Q: What does HSE06 ΔSCF on r²SCAN+rVV10 geometries give for a Zr atom (bonded to 4 O, and to O of the surface) of intact adsorbed Zr(OEt)4 on α-cristobalite SiO$_2$ (101) with silanol number α$_{OH}$ = 4.9 nm⁻² (single silanols) (θ = 0.61 nm⁻²) (remark: its lab check passed, but had no case like this; its calibration, in a metal, may not carry over; less sure for a transition metal in a compound)?
A: The Zr 3d5/2 core-level binding energy (CLBE, from the surface's pre-adsorption vacuum level, aligned to one measured peak) is 187.06 eV.

Q: What does HSE06 ΔSCF on r²SCAN+rVV10 geometries give for a surface Zr atom (bonded to 6 O, and to C of the adsorbate; 0.9 Å below the adsorbate-free surface's top heavy atom) beside intact adsorbed GaEt3 on pristine ($\bar{1}$11) facet of m-ZrO$_2$ (θ = 0.75 nm⁻²) (remark: its lab check passed, but had no case like this; its calibration, in a metal, may not carry over; less sure for a transition metal in a compound)?
A: The Zr 3d5/2 core-level binding energy (CLBE, from the surface's pre-adsorption vacuum level, aligned to one measured peak) is 186.82 eV.

Q: What does HSE06 ΔSCF on r²SCAN+rVV10 geometries give for a Zr atom (in C8H25N4Zr; bonded to 4 N, and to O of the surface) of reacted Zr(NMe2)4 (turned into C8H25N4Zr (with H from the slab, on O)) on Si$_{0.5}$Ge$_{0.5}$(100) slab with one Si-bound OH and one Ge-bound H per dimer, alternating between the two sides of the row (θ = 0.82 nm⁻²) (remark: its lab check passed, but had no case like this; one random arrangement of the alloy; its calibration, in a metal, may not carry over; other products may be lower; less sure, as electrons probably drifted into a level that the hole pulls down; less sure for a transition metal in a compound)?
A: The Zr 3d5/2 core-level binding energy (CLBE, from the surface's pre-adsorption vacuum level, aligned to one measured peak) is 184.93 eV.